Computed values

formula, system, theory, result
gaseous Sc(NH2)3⁺, "doublet, cation of: triamidoscandium", ωB97X-D3(BJ), q_Hirshfeld(Sc) 0.99 e; lowest net charge (Hirshfeld) on an individual amido ligand -0.12 e; maximum Hirshfeld group charge q(NH2) of an individual amido ligand 0.06 e; Hirshfeld spin on Sc -0.03; lowest spin population on any coordinated NH2 group from Hirshfeld analysis 0.00; highest amido-group spin population (Hirshfeld) 0.51
gaseous ScEtCl2, name: dichloro(ethyl)scandium, ωB97X-D3(BJ), q_Hirshfeld(Sc) 0.62 e; sum of Hirshfeld atomic charges over the CH2CH3 ligand -0.07 e; Hirshfeld atomic charge of each Cl -0.28 e
gaseous ScBr⁺, "doublet, cation of: scandium monobromide", ωB97X-D3(BJ), q_Hirshfeld(Sc) 1.11 e; q_Hirshfeld(Br) -0.11 e; Hirshfeld spin on Sc 1.00; Hirshfeld spin on Br -0.01
gaseous ScCl3⁻, "doublet, anion of: scandium trichloride", ωB97X-D3(BJ), q_Hirshfeld(Sc) 0.19 e; Hirshfeld atomic charge of each Cl -0.40 e; Hirshfeld spin on Sc 0.95; integrated spin density on each Cl atom (Hirshfeld partitioning) 0.02